- gaseous Ir(allyl)(CO)2: PBE0-D3(BJ) smallest Ir-C interatomic distance, central atom to ligand 1.863 angstrom, longest Ir–C distance from central atom to ligand 2.191 angstrom, central Ir atomic charge from intrinsic atomic orbitals 0.42 e, Bader charge of the central Ir atom 0.48 e
- reaction HI* + Cl* → HCl* + I* on W(110): harmonic transition-state theory on RPBE//rev-vdW-DF2 log10 of the forward rate constant in site⁻¹ s⁻¹ at 200 °C and unit coverages 10.5, log10 of the forward rate constant in site⁻¹ s⁻¹ at 300 °C and unit coverages 10.9, log10 of the forward rate constant in site⁻¹ s⁻¹ at 400 °C and unit coverages 11.1, log10 of the reverse rate coefficient in s⁻¹ per surface site at 300 °C, for unit coverages of the reacting species 8.6